First-principles data

## clean Cu(111), MoO2Cl2 adsorbed on a full inhibitor layer of acetylacetone (enol) (bound by Hacac → C5H7O2* + ½ H2; 2.7 per nm²), slab cell with a surface area of 1.48 nm²
r2SCAN+rVV10 results
remark: the adsorbed precursor is ionized, so this holds only at about one per cell
closest approach of the molecule's Mo to any inhibitor C atom: 3.46 Å
z(Mo, precursor) − z(top heavy atom, undisturbed layer): 2.6 Å
total Bader charge of the adsorbed molecule: -0.46 e

## bare TiN(100), MoCl5 adsorbed on a full inhibitor layer of 1,3-dimethylimidazol-2-ylidene (bound by IMe → C5H7N2* + ½ H2; 3.4 per nm²), 1.78 nm² cell
r2SCAN+rVV10 results
closest approach of the molecule's Mo to any inhibitor C atom: 2.65 Å
closest approach of the molecule's Cl to any surface Ti atom: 2.59 Å
z(Mo, precursor) − z(top heavy atom, undisturbed layer): 0.5 Å
total Bader charge of the adsorbed molecule: -1.65 e